Computed values

[r²SCAN with semicore states] non-crystalline In–Ga–Zn oxide with [In]:[Ga]:[Zn] = 2:1:1, O atom (bonded to 3 In and 1 Zn at 2.06 to 2.22 Å), pristine structure from quench run 7 (remark: such values missed their lab check; a learned potential made the glass): ¹⁷O C_Q = 2.95 MHz
[LAK on r²SCAN geometries] a-InGaZnO₄ at a low density of 5.24 g/cm³, O atom (bonded to 2 In and 2 Zn at 1.92 to 2.42 Å), pristine structure from quench run 1 (remark: such values missed their lab check; a learned potential made the glass): ¹⁷O C_Q = -2.89 MHz
[HSE06 on r²SCAN geometries] amorphous indium zinc oxide with an atomic In:Zn ratio of 1:1, O atom (bonded to 2 In and 2 Zn; 2.70 Å from the defect) (the higher in coupling of 2 such) at an O vacancy holding one H (charge -1; as H on metal; the missing O was bonded to 3 In and 1 Zn; nearest metals In at 1.7 Å, In at 2.3 Å, In at 2.5 Å, In at 2.5 Å and Zn at 3.5 Å) (remark: such values missed their lab check; a learned potential made the glass; it may ionize in a larger cell; metals trap two of the electrons, and in HSE06 such forms are almost never as stable as charge +1): ¹⁷O C_Q = -1.85 MHz
[r²SCAN] non-crystalline In–Ga–Zn oxide with [In]:[Ga]:[Zn] = 1:1:2, O atom (bonded to 1 In and 3 Zn; 2.89 Å from the defect) at interstitial H (charge +1; as a hydroxyl; nearest metals Zn at 2.3 Å, Zn at 2.6 Å, Zn at 2.6 Å, In at 2.7 Å and In at 2.8 Å) (remark: such values missed their lab check; a learned potential made the glass; the sign means little, as η is near 1): ¹⁷O C_Q = -2.44 MHz, quadrupole asymmetry parameter η = 0.92